[HSE06 hybrid DFT] V5Ru6Zn (space group Cmmm), (010)-oriented surface, 12.6 Å film (remark: doubtful: it includes the strain energy of another functional's geometry): surface energy σ = 2.90 J/m²
[HSE06 hybrid DFT] Y2PdAg (space group P4/mmm), neutral yttrium vacancy, 32-atom cell, from the pure elements (remark: doubtful: it includes the strain energy of another functional's geometry): energy of formation = 1.75 eV